crystal  space group  theory  total magnetic moment per atom [μB/atom]
Sr₄Ca₃PbS₈  R-3m, no. 166  r2SCAN+rVV10  0.00
La11Se12S4  P-4  PBEsol  0.00